Computed values

When SnSiGeO6 (space group P1) is calculated with PBEsol, the average volume per atom is 14 Å³ per atom.

We ran PBEsol on CaTiO$_3$ (calcium titanate) (space group P4/mbm) and found that its electron effective mass is 0.56 m_0.

We ran LDA on NiPt$_7$ (space group Fm-3m) and found that its density of states N(E) averaged over approximately E$_F$ ± 0.2 eV is 1.719 states/eV per atom, its spin polarization P close to the Fermi level is -23.24 % and its largest single-site spin moment (m$_{max}$) is 0.818 μB.

We ran PBEsol on BiHInK (space group P3m1) and found that its Voigt–Reuss–Hill shear modulus is 12.62 GPa, its Young's modulus (Voigt–Reuss–Hill average) is 31.32 GPa, its C$_{11}$ is 56.52 GPa, its C$_{12}$ is 19.42 GPa and its C$_{13}$ is 10.55 GPa.

We ran PET-OMat-S (machine-learned potential) on Fe$_3$Ta$_2$Zr (space group P4/mmm) (+1.2% biaxial strain in the (001) plane) and found that its average volume per atom is 15 Å³ per atom.

When SeTe$_7$Zn$_8$ (space group Pmm2) (+3.6% shear strain between [100] and [001]) is calculated with BEEF-vdW, the calculated E$_{gap}$ is 1.0 eV.

We ran PET-MAD-S 1.6 (machine-learned potential) on B$_2$Ti$_3$Zr (space group P-1) (-0.75% biaxial strain in the (100) plane) and found that its average volume per atom is 14 Å³ per atom.

When ScMo2B6 (space group P6/mmm) is calculated with LDA, the calculated E$_{gap}$ is 0.0 eV.

We ran PET-OMat-S (machine-learned potential) on BiLaTe (space group P4/nmm) and found that its softest optical mode frequency at q = 0 (negative if unstable) is 42.09 1/cm.

When CN$_6$O (space group Pnma) (+1.5% biaxial strain in the (001) plane) is calculated with rev-vdW-DF2 (remark: doubtful: the pseudopotential, basis or grid may have caused an error), the strain-induced change in total energy is 0.043 meV atom⁻¹ and the mean in-plane stress (negative in compression) is 0.310 GPa.

We ran PBEsol on PtCuO2 (space group R-3m) (remark: without LO-TO splitting) and found that its top zone-centre optical mode is 613 1/cm.

We ran PBEsol on AgCoCuNi (space group Pmm2) and found that its density of states N(E) averaged over approximately E$_F$ ± 0.2 eV is 1.141 states/eV per atom, its mean Fermi velocity ⟨v$_F$⟩ is 2.414 10⁵ m/s, its spin polarization P close to the Fermi level is -65.05 %, its Voigt–Reuss–Hill shear modulus is 57.43 GPa, its Young's modulus (Voigt–Reuss–Hill average) is 155.0 GPa and its largest single-site spin moment (m$_{max}$) is 1.659 μB.

When a two-dimensional crystal of Bi$_2$Ge$_2$Te$_5$ is calculated with r2SCAN, the electron effective mass is 0.11 m_0.

When Al$_2$As$_8$Ga$_5$In (space group C2) (at 4.5 GPa) is calculated with GLLB-SC, the electron effective mass is 0.11 m_0.

When CrAs2Se6 (space group R3) (+2.4% biaxial strain in the (0001) plane) is calculated with rev-vdW-DF2+SOC, the density of states N(E) averaged over approximately E$_F$ ± 0.2 eV is 0.473 states/eV per atom, the largest single-site spin moment (m$_{max}$) is 2.391 μB and the highest atom-resolved orbital moment m$_L$ in absolute value is 0.015 μB.

We ran DSH on Cl$_6$SnZn (space group R-3) (+3% biaxial strain in the (0001) plane, other dimensions held) and found that its calculated E$_{gap}$ is 4.0 eV.